Crystal & System & Functional & Remark & Result \\
\hline
ZnTe (F-43m) with I on 6.25% of the Te sites (1.1×10²¹ cm⁻³) & periodic array of neutral dopants, at the undoped r2SCAN+rVV10 lattice, no spin-orbit coupling & LAK on r2SCAN geometries & not checked against measurements & energy of the L valley above the CBM (undoped) 0.256 eV; Δ(EL − Ec) of the L conduction valley on doping 0.030 eV \\
SiGe (F-43m) with S on 6.25% of the Si sites (1.5×10²¹ cm⁻³) & ordered alloy, periodic array of neutral dopants, at the undoped r2SCAN lattice, site symmetry -43m, no spin-orbit coupling & r2SCAN meta-GGA & not checked against measurements; another form is close in energy, and other methods may prefer it; its carriers are neither clearly free nor bound & energy of the L valley above the CBM (undoped) 0.421 eV \\
AlSb (F-43m) with Si on 3.12% of the Sb sites (5.4×10²⁰ cm⁻³) & periodic array of neutral dopants, at the undoped r2SCAN+rVV10 lattice, no spin-orbit coupling & HSE06 on r2SCAN geometries & not checked against measurements & energy of the L valley above the CBM (undoped) 0.191 eV; Δ(EL − Ec) of the L conduction valley on doping 0.000 eV; Ec(Γ) − E_CBM in the undoped host 0.527 eV; Δ(EΓ − Ec) of the Γ conduction valley on doping -0.003 eV \\
GaAs (F-43m) with F on 3.12% of the As sites (6.9×10²⁰ cm⁻³) & periodic neutral dopants on C2v sites, pristine r2SCAN cell, no SOC & HSE06 on r2SCAN geometries & not checked against measurements & energy of the L valley above the CBM (undoped) 0.411 eV; Δ(EL − Ec) of the L conduction valley on doping -0.118 eV \\
Ge-site-doped SiGe (F-43m) with 3.7×10²⁰ Mg atoms per cm³ (1.56% of that sublattice) & ordered alloy, neutral dopants in a periodic supercell, undoped r2SCAN lattice parameters, without SOC & TASK on r2SCAN geometries & not checked against measurements; its carriers are neither clearly free nor bound & energy of the L valley above the CBM (undoped) 0.541 eV; Δ(EL − Ec) of the L conduction valley on doping -0.007 eV \\
Zn-site-doped ZnTe (F-43m) with 5.6×10²⁰ Ga atoms per cm³ (3.12% of that sublattice) & regular array of uncharged dopant atoms, r2SCAN+rVV10-optimized cell of the undoped host, spin-orbit effects omitted & TASK on r2SCAN geometries & not checked against measurements & energy of the L valley above the CBM (undoped) 0.259 eV \\
ZnTe (F-43m) at 6.25% Li occupancy of the Zn site (1.1×10²¹ Li atoms per cm³) & regular array of uncharged dopant atoms, r2SCAN+rVV10-optimized cell of the undoped host, spin-orbit effects omitted & r2SCAN meta-GGA & not checked against measurements & energy of the L valley above the CBM (undoped) 0.355 eV; Δ(EL − Ec) of the L conduction valley on doping -0.037 eV \\
Ga-site-doped GaP (F-43m) with 7.7×10²⁰ Sc atoms per cm³ (3.12% of that sublattice) & neutral dopants arranged periodically, fixed undoped r2SCAN cell, without spin-orbit interaction & HSE06 on r2SCAN geometries & not checked against measurements & energy of the L valley above the CBM (undoped) 0.240 eV; Δ(EL − Ec) of the L conduction valley on doping 0.075 eV; Ec(Γ) − E_CBM in the undoped host 0.508 eV \\